Compound, Space group, Functional, Imaginary dielectric function ε2 (interband only) at 0.5 eV, Imaginary dielectric function ε2 (interband only) at 0.75 eV, Imaginary dielectric function ε2 (interband only) at 1 eV, Imaginary dielectric function ε2 (interband only) at 1.25 eV, Imaginary dielectric function ε2 (interband only) at 1.5 eV, Imaginary dielectric function ε2 (interband only) at 2 eV
ThPtAl4Ge2, No. 166, r2SCAN meta-GGA, 12, 21, 22, 20, 19, 25